Computed values

compound  symmetry  method  p-type dopability limit above the valence band edge [eV]  EC − EF at the n-type doping limit [eV]
Sn4Pd8Hf7Sb4  I-4m2, tetragonal  the study of doping limits (r²SCAN+rVV10, against HSE06's band edges)  0.51  -0.05